{"compound": "gallium nitride", "system": "pair made of a B atom occupying a Ga lattice site and a native N interstitial (B(Ga)–N(i)), charge -1, Cs symmetry, local vibrational mode: the 10th highest of 10, in a phonon gap", "method": "r2SCAN", "remark": "its lab check passed, but had no case like this", "harmonic vibrational frequency shift on substituting ¹⁰B for the defect's ¹¹B [1/cm]": 1.0, "harmonic wavenumber shift Δν for ¹⁵N-for-¹⁴N substitution at the defect's nitrogen atom [1/cm]": -1.8}
{"compound": "indium phosphide", "system": "pair made of a B atom occupying an In lattice site and a H interstitial (B(In)–H(i)), charge +1, C3v symmetry, local vibrational mode: the highest of 10, mainly a stretch of P-H", "method": "r2SCAN", "Δω_harm (H→D at the defect) [1/cm]": -657.4, "ratio of harmonic wavenumbers before and after replacing the H atom in the defect with deuterium": 1.392}
{"compound": "cubic scandia", "space_group": "Ia-3", "system": "pair made of an Al atom occupying a Sc lattice site and a vacancy on the Sc sublattice (AlSc–VSc), charge 0, C1 symmetry, local vibrational mode: the highest of 2 found about its light atoms, mainly a stretch of O-O", "method": "r2SCAN", "remark": "its lab check passed, but had no case like this", "harmonic ¹⁶O → ¹⁸O isotope shift for the defect O atom [1/cm]": -32.5, "harmonic ¹⁶O → ¹⁸O isotope shift for an O atom 1.33 Å from the defect O atom [1/cm]": -32.3}
{"compound": "4H-SiC", "space_group": "P63mc", "system": "Si on C's site next to Si on C's site, 4H polytype, charge 0, Cs symmetry, local vibrational mode: the 5th highest of 5, in a phonon gap", "method": "r2SCAN", "remark": "its lab check passed, but had no case like this", "isotopic shift Δν in the harmonic approximation (³⁰Si relative to ²⁸Si at the Si atom of the defect) [1/cm]": -5.2}